alpha-Al2O3 (R-3c, No. 167), Ir atom occupying an Al lattice site, electrically neutral
functional: DFT (PBEsol)
distance from Ir to O (the 6 nearest O): 2.03 Å
stretching force constant between Ir and O (the 6 nearest O): 14.6 eV/Å²